DFT results

With PBEsol, we obtain for tetragonal Rh3YP (space group I4mm) a second-order elastic constant C33 of 271.9 GPa, a second-order elastic constant C44 of 55.72 GPa, a ν_VRH of 0.357, a polycrystalline longitudinal sound velocity of 5.481 km s⁻¹, a transverse elastic wave velocity in the polycrystal of 2.585 km s⁻¹ and a ΘD (elastic) of 343.5 K.

Calculations on tetragonal ZnRh9Nb2 (space group P4/mmm) with PBEsol yield a second-order elastic constant C33 of 374.6 GPa, a second-order elastic constant C44 of 168.5 GPa and a ν_VRH of 0.282.

With PBEsol, we obtain for Y3AuAl3Si2 (space group P-62m) a second-order elastic constant C33 of 181.7 GPa, a second-order elastic constant C44 of 82.79 GPa, a ν_VRH of 0.264, a polycrystalline longitudinal sound velocity of 5.404 km s⁻¹, a transverse elastic wave velocity in the polycrystal of 3.062 km s⁻¹ and a ΘD (elastic) of 378.0 K.

Calculations on trigonal Co2TiP2 (space group P-3m1) with PBEsol yield a second-order elastic constant C33 of 282.3 GPa, a second-order elastic constant C44 of 104.6 GPa, a ν_VRH of 0.303, a polycrystalline longitudinal sound velocity of 7.168 km s⁻¹, a transverse elastic wave velocity in the polycrystal of 3.809 km s⁻¹ and a ΘD (elastic) of 544.2 K.